First-principles data

crystal & symmetry & theory & remark & E$_{mix}$ (ref. HfPtSe$_2$Te$_2$ and ZrPtSe$_2$Te$_2$, both P3m1) [meV per atom] \\
\hline
HfZrPt2Se4Te4 & Cm & r²SCAN & doubtful: it includes the strain energy of another functional's geometry & 0.154 \\